TPSS gives Zr2TiHfO8 in C222 (on the lattice of Zr2TiGeO8) a theoretical lowest direct bandgap of 3.283 eV.